* tetragonal Co-Pt compound Co₂Pt₃ (space group I4/mmm): HSE06 calculated band gap 0.00 eV
* trigonal Mg-Pt-Ag compound Mg₆PtAg₂ (space group P3̄m1): SevenNet-l3i5 (machine-learned potential) formation energy -0.30 eV per atom